Computed values

compound, symmetry, case, method, remark, result, lab value
In3AlAs2Sb2, R3m, -, SCAN, -, calculated ε(lowest unoccupied) − ε(highest occupied) 0.000 eV, -
scheelite-type YAsO4, -, -, hybrid DFT (HSE06), -, hole effective mass mh* harmonically averaged over directions 1.877 m_e, -
Ru2PtNiAl4, "P4mm, #99", "Pd_Ru center (14-fold site), 1 in 8", r2SCAN+rVV10, doubtful, density of states N(E) averaged over approximately EF ± 0.4 eV 0.342 states/eV per atom, -
Y2PdGe, "P21/m, #11", "(100) surface plane, 10.8 Å film", DFT (r2SCAN), -, avg. NN distance rNN 2.850 Å; vertical distance between the film's topmost and bottommost nuclei 8.425 Å; shortest interatomic distance 2.722 Å, -
LaFeIrSi2, "I-4m2, #119", "(100) surface plane, 12.2 Å film", hybrid DFT (HSE06), -, total magnetic moment per atom 0.49 μB/atom, -
BaCuCrTe3, P21/m, "(010) surface, 4.2 Å film", optB88-vdW, -, EA 4.35 eV, -
In4Al4P5Sb3, "Pm, #6", "Ge_P center (site 4 of 5), 1 in 10", DFT (r2SCAN), -, unit cell dimension a 8.456 Å; lattice parameter b 4.122 Å; unit-cell parameter c 12.65 Å; mean dopant-site bond length (CN = 4) 2.531 Å; volume change per atom 0.405 %, -
Ru6Pt, C2/m, "(100) surface, 4.4 Å film", DFT (PBEsol), -, avg. NN distance rNN 2.515 Å; vertical distance between the film's topmost and bottommost nuclei 3.543 Å; shortest interatomic distance 2.486 Å, -
Ta5Te2, -, two-dimensional structure, r2SCAN+SOC, -, density of states N(E) averaged over approximately EF ± 0.4 eV 0.641 states/eV per atom, -
Ru2Co5Cu5, "P3m1, #156", "Au_Co center (site 5 of 5), 6.67% Au", DFT (PBEsol), -, density of states N(E) averaged over approximately EF ± 0.4 eV 0.871 states/eV per atom; electron spin polarization in an energy window around EF -21.66 %; total spin moment per cell 19.59 μ_B; maximum local spin moment 1.687 μ_B, -
RuCoNiAl3, "P4mm, #99", "Sn_Al center (next to 6 Al, 4 Co and 4 Ni), 1 in 12", DFT (r2SCAN), -, density of states N(E) averaged over approximately EF ± 0.4 eV 0.380 states/eV per atom; electron spin polarization in an energy window around EF 7.18 %; total spin moment per cell 1.847 μ_B; maximum local spin moment 0.667 μ_B, -
ScZrN2, "R-3m, #166", "(10-10) surface plane, 9.2 Å film", DFT (PBEsol), -, vacuum work function 3.95 eV, -
RbK2SbBr6, "R3, #146", "Se_Br center (site 2 of 2), 1 in 18", r2SCAN+D3(BJ)-ATM, -, total spin moment per cell 1 μ_B; maximum local spin moment 0.179 μ_B, -
CsC2N5, "C2/c, #15", "(001) surface plane, 9.0 Å film", DFT-LDA, -, EA 2.35 eV, -
Mg4La2PtPd, "Amm2, #38", "(010) surface plane, 10.7 Å film", DFT (r2SCAN), -, surface energy σ 1.03 J m-2, -
Y6UO12, "R-3, #148", "N_O center (4-fold site), 1 in 24", hybrid DFT (HSE06), doubtful: it includes the strain energy of another functional's geometry, substitution energy 5.84 eV, -
Ag3AsO4, "P-43n, #218", "Pt_Ag center, 1 in 12", DFT (r2SCAN), -, density of states N(E) averaged over approximately EF ± 0.4 eV 0.057 states/eV per atom, -
Fe4CoPt, "P2/m, #10", -, DFT (PBEsol), -, total magnetic moment per atom 2.17 μB/atom, -
Au6Cu5, "Immm, #71", -, DFT (PBEsol), without LO-TO splitting, top zone-centre optical mode 215 1/cm, -
Mg2ZnO3, "Cmmm, #65", "(010) surface plane, 6.4 Å film", WC, doubtful: it includes the strain energy of another functional's geometry, surface energy σ 1.05 J m-2, -
Ca2SnS4, "Ama2, #40", -, hybrid DFT (HSE06), -, calculated widest band gap in the vicinity of the Fermi level 3.603 eV; calculated ε(lowest unoccupied) − ε(highest occupied) 3.603 eV, Ca2SnS4 (orthorhombic): band gap = 2.32 eV
TiMoCN, "P63mc, #186", "P_N center, 1 in 8", DFT (PBEsol), -, density of states N(E) averaged over approximately EF ± 0.4 eV 0.639 states/eV per atom; electron spin polarization in an energy window around EF 4.70 %; total spin moment per cell 4.967 μ_B; maximum local spin moment 0.357 μ_B, -
Pd2Te3Se, "P21, #4", "V_Pd[0] center (next to 1 Se and 5 Te), 24-atom cell, from the pure elements", vdW-DF3-opt2, doubtful: it includes the strain energy of another functional's geometry, energy of formation 0.94 eV, -
PbBrI, "P-62m, #189", -, PET-OMat-S+D3(BJ) (machine-learned potential), -, G_Hill 9.17 GPa; modulus of elasticity (Hill average) 25.39 GPa; c11 45.26 GPa; c12 37.18 GPa; c13 30.98 GPa; c33 43.28 GPa, -